First-principles data

At the HSE level, fluorite CaF₂ shows a computed energy band gap of 9.53 eV. When it is measured, the band gap is 12.0 eV (fluorite).